Simulation summary

1. gaseous Hf(OMe)3(SMe)⁻, doublet, anion of: (methanethiolato)trimethoxohafnium: ωB97X-D3(BJ) (remark: the ion is at best metastable) highest Hirshfeld spin population on one methoxo ligand 0.04, Hirshfeld spin population on the methanethiolato ligand 0.04